Computed values

- alpha-quartz GeO2 [P3121], Ni migration by the interstitial mechanism, path: the lowest for long-range travel along one line, charge +2: r²SCAN (remark: a rival form or path lies close; the supercell may bias an open shell's anisotropy; not checked against measurements) energy barrier to migration with the cell volume changed hydrostatically by -1.5% 0.142 eV, energy barrier to migration with the cell volume changed hydrostatically by +1.5% 0.136 eV, Em at -2% biaxial (001) in-plane strain 0.154 eV, Em at +2% biaxial (001) in-plane strain 0.096 eV, Em under [100] uniaxial stress at -1% strain (most favourable orientation) 0.139 eV, Em under [100] uniaxial stress at +1% strain (most favourable orientation) 0.132 eV
- rock-salt TaC [Fm-3m], W migration by the vacancy mechanism, path: the lowest for long-range travel, on Ta's site, paired with a vacancy of Ta: GGA-PBEsol (remark: a rival form or path lies close; not checked against measurements) energy barrier to migration with the cell volume changed hydrostatically by -1.5% 5.511 eV, energy barrier to migration with the cell volume changed hydrostatically by +1.5% 5.046 eV, Em at -2% biaxial (001) in-plane strain, most favourable orientation 5.427 eV, Em at +2% biaxial (001) in-plane strain, most favourable orientation 4.325 eV, Em under [100] uniaxial stress at -1% strain (most favourable orientation) 5.189 eV, Em under [100] uniaxial stress at +1% strain (most favourable orientation) 5.075 eV
- monoclinic gallium oxide, vacancy-mediated S diffusion on the O sublattice, path: the lowest for long-range travel along one line, charge 0: r²SCAN (remark: a rival form or path lies close; a doubtful electronic state; not checked against measurements) energy barrier to migration with the cell volume changed hydrostatically by -1.5% 3.464 eV, energy barrier to migration with the cell volume changed hydrostatically by +1.5% 3.269 eV, Em at -2% biaxial (001) in-plane strain 3.671 eV, Em at +2% biaxial (001) in-plane strain 2.985 eV, migration barrier Em, uniaxially stressed along [100] to -1% strain 3.368 eV, migration barrier Em, uniaxially stressed along [100] to +1% strain 3.369 eV
- zinc-blende GaAs [F-43m], Fe migration by the vacancy mechanism, path: the lowest for long-range travel, on Ga's site, paired with a vacancy of Ga, charge -3: r²SCAN (remark: this method missed its lab check) energy barrier to migration with the cell volume changed hydrostatically by -1.5% 1.910 eV, energy barrier to migration with the cell volume changed hydrostatically by +1.5% 1.915 eV, Em at -2% biaxial (001) in-plane strain, most favourable orientation 1.803 eV, Em at +2% biaxial (001) in-plane strain, most favourable orientation 1.813 eV, Em under [110] uniaxial stress at -1% strain (most favourable orientation) 1.887 eV, Em under [110] uniaxial stress at +1% strain (most favourable orientation) 1.878 eV
- B1 zirconium nitride, vacancy-mediated Ag diffusion on the Zr sublattice, path: the lowest for long-range travel: GGA-PBEsol (remark: a rival form or path lies close; not checked against measurements) energy barrier to migration with the cell volume changed hydrostatically by -1.5% 3.578 eV, energy barrier to migration with the cell volume changed hydrostatically by +1.5% 3.233 eV, Em at +2% biaxial (001) in-plane strain, most favourable orientation 3.047 eV, Em under [100] uniaxial stress at +1% strain (most favourable orientation) 3.324 eV
- θ-tantalum nitride [P-6m2], vacancy-mediated Sn diffusion on the Ta sublattice, path: the lowest for long-range travel: GGA-PBEsol (remark: a rival form or path lies close; not checked against measurements) energy barrier to migration with the cell volume changed hydrostatically by -1.5% 4.213 eV, energy barrier to migration with the cell volume changed hydrostatically by +1.5% 4.041 eV, Em at -2% biaxial (001) in-plane strain 4.359 eV, Em at +2% biaxial (001) in-plane strain 3.837 eV, Em under [100] uniaxial stress at -1% strain (most favourable orientation) 4.049 eV, Em under [100] uniaxial stress at +1% strain (most favourable orientation) 4.008 eV
- rhombohedral lanthanum aluminate [R-3c], Ca interstitial migration, path: the lowest for long-range travel along one line, charge +2: r²SCAN (remark: rough, as the host's stress is far from linear; a rival form or path lies close; an unconfirmed saddle; not checked against measurements) energy barrier to migration with the cell volume changed hydrostatically by -1.5% 1.477 eV, energy barrier to migration with the cell volume changed hydrostatically by +1.5% 1.352 eV, Em at +2% biaxial (001) in-plane strain 0.957 eV, Em under [100] uniaxial stress at -1% strain (most favourable orientation) 1.488 eV, Em under [100] uniaxial stress at +1% strain (most favourable orientation) 1.247 eV
- ZnTe [F-43m], O migration by the interstitial mechanism, path: the lowest for long-range travel, charge -2: r²SCAN (remark: not checked against measurements) energy barrier to migration with the cell volume changed hydrostatically by -1.5% 1.794 eV, energy barrier to migration with the cell volume changed hydrostatically by +1.5% 1.917 eV, Em at -2% biaxial (001) in-plane strain, most favourable orientation 1.699 eV, Em at +2% biaxial (001) in-plane strain, most favourable orientation 1.882 eV, Em under [110] uniaxial stress at -1% strain (most favourable orientation) 1.786 eV, Em under [110] uniaxial stress at +1% strain (most favourable orientation) 1.807 eV